According to r2SCAN+rVV10, Pt atom adsorbed on the surface of a freestanding 1T-ZrSe2 monolayer (remark: not checked against measurements) has an E_f(q = 0), μ_Pt = μ(fcc Pt) of 1.07 eV.
According to r2SCAN+rVV10, an adsorbed Cl atom on free-standing monolayer 2H-MoS2 under 2% biaxial compressive strain (remark: not checked against measurements) has a neutral-state formation energy with gaseous Cl2 as the reference phase of 0.46 eV.
At the DFT-HSE06 level, interstitial Cu inside the layer in free-standing monolayer 1T-PtSe2 (remark: the same atoms are lower as another defect; a hybrid suits the metal reservoir poorly; not checked against measurements) shows an E_f(q = 0), μ_Cu = μ(fcc Cu) of 2.13 eV.
According to DFT-HSE06, substitutional Al on the Sn site in a freestanding puckered SnS monolayer (remark: a lower bound, as the guest's own compounds aren't counted; not checked against measurements) has a formation energy of the neutral defect under Sn-rich conditions, with μ_Al referenced to fcc Al of -0.48 eV and a formation energy of the neutral defect under S-rich conditions, with μ_Al referenced to fcc Al of -1.30 eV.